{"compound": "Ba2(O2)2·H2O", "space_group": "Fmm2", "system": "(100) surface", "method": "r²SCAN", "surface energy [J/m²]": 0.10}
{"compound": "cubic Ni3MgLi2O8", "space_group": "P4_332, #212", "system": "(100) face, non-spin-polarized", "method": "r²SCAN", "surface energy [J/m²]": 1.49}
{"compound": "monoclinic Zn2K4OS3", "space_group": "Cm, #8", "system": "(101) face", "method": "r²SCAN", "surface energy [J/m²]": 0.30}
{"compound": "FeZr6Br12", "space_group": "R-3", "system": "(21-31) surface", "method": "r2SCAN+rVV10", "surface energy [J/m²]": 0.24}
{"compound": "triclinic titanium tetrafluoride", "space_group": "P1, #1", "system": "(001) face", "method": "r2SCAN+U+rVV10", "surface energy [J/m²]": 0.23}
{"compound": "monoclinic lithium dimolybdate", "space_group": "C2/c, #15", "system": "(021) face", "method": "r2SCAN+U+rVV10", "surface energy [J/m²]": 0.42}
{"compound": "monoclinic W2ZrSrN6", "space_group": "C2/c, #15", "system": "(010) face", "method": "r²SCAN", "surface energy [J/m²]": 1.20}
{"compound": "trigonal Zr3AsN3", "space_group": "P-31m, #162", "system": "(0001) face", "method": "r²SCAN", "remark": "perhaps lowered by a distortion", "surface energy [J/m²]": 0.87}
{"compound": "cubic Bi4In3Rh3", "space_group": "Im-3m, #229", "system": "(111) face", "method": "r2SCAN+rVV10", "surface energy [J/m²]": 0.58}
{"compound": "triclinic GaMg11Se8S4", "space_group": "P1, #1", "system": "(01-1) face", "method": "r²SCAN", "remark": "may be polar", "surface energy [J/m²]": 0.66}
{"compound": "rhombohedral lanthanum oxide", "space_group": "R-3c, #167", "system": "(10-10) face", "method": "r²SCAN", "surface energy [J/m²]": 0.98}
{"compound": "Sr2ZrTiN4", "space_group": "P4/nmm", "system": "(101) surface", "method": "r²SCAN", "surface energy [J/m²]": 1.25}
{"compound": "tetragonal Al4Zn2Au3Pd3", "space_group": "P4/mmm, #123", "system": "(201) face", "method": "r²SCAN", "surface energy [J/m²]": 1.06}
{"compound": "rhombohedral Sc2GeAs", "space_group": "R-3m, #166", "system": "(10-11) face", "method": "r²SCAN", "surface energy [J/m²]": 0.97}
{"compound": "triclinic In4Cd7CuAg4Se15At", "space_group": "P1, #1", "system": "(-111) face", "method": "r²SCAN", "surface energy [J/m²]": 0.36}
{"compound": "monoclinic Ta3ZrN6", "space_group": "P2_1/m, #11", "system": "(20-1) face", "method": "r²SCAN", "surface energy [J/m²]": 1.41}
{"compound": "tetragonal Zr2HfGe", "space_group": "P4_2/n, #86", "system": "(001) face", "method": "GGA-PBEsol", "surface energy [J/m²]": 1.94}
{"compound": "MoSeS", "space_group": "P3m1", "system": "(11-20) surface", "method": "r2SCAN+rVV10", "surface energy [J/m²]": 1.96}
{"compound": "perovskite lanthanum yttrium oxide", "system": "(001) face", "method": "r²SCAN", "surface energy [J/m²]": 1.17}
{"compound": "triclinic OsSi4P4", "space_group": "P1, #1", "system": "(001) face", "method": "r²SCAN", "remark": "may be polar", "surface energy [J/m²]": 1.57}
{"compound": "cubic lead fluoride", "system": "(211) face", "method": "r2SCAN+rVV10", "surface energy [J/m²]": 0.46}
{"compound": "Cu8P2S5", "space_group": "Cm", "system": "(110) surface", "method": "r²SCAN", "remark": "perhaps lowered by a distortion", "surface energy [J/m²]": 0.26}
{"compound": "gamma′-tetranickel nitride", "system": "(100) face", "method": "r²SCAN", "surface energy [J/m²]": 1.70}
{"compound": "monoclinic sodium nitrate", "space_group": "P2_1/m, #11", "system": "(111) face", "method": "r2SCAN+rVV10", "remark": "perhaps lowered by a distortion", "surface energy [J/m²]": 0.26}
{"compound": "Ba3Ir2O7", "space_group": "I4/mmm", "system": "(001) surface", "method": "r²SCAN", "surface energy [J/m²]": 0.45}
{"compound": "orthorhombic thorium digermanide", "space_group": "Cmcm, #63", "system": "(001) face", "method": "r²SCAN", "surface energy [J/m²]": 1.00}
{"compound": "tetragonal Al5Ba4SiAsO12", "space_group": "I-4, #82", "system": "(112) face", "method": "r²SCAN", "remark": "may be polar", "surface energy [J/m²]": 1.16}
{"compound": "triclinic Ta2Ti3Zn2O13", "space_group": "P-1, #2", "system": "(111) face", "method": "r²SCAN", "remark": "may be polar", "surface energy [J/m²]": 1.09}
{"compound": "cubic MnAs2", "space_group": "Pa-3, #205", "system": "(210) face", "method": "r²SCAN", "surface energy [J/m²]": 0.86}
{"compound": "BaRu2Al9", "space_group": "P6/mmm", "system": "(30-31) surface", "method": "r²SCAN", "surface energy [J/m²]": 1.32}
{"compound": "trigonal Ga3InTe4", "space_group": "P3m1, #156", "system": "(01-13) face", "method": "r2SCAN+rVV10", "remark": "may be polar", "surface energy [J/m²]": 0.58}
{"compound": "Sc15VReRu8Pt7", "space_group": "R3m", "system": "(0001) surface", "method": "GGA-PBEsol", "surface energy [J/m²]": 2.10}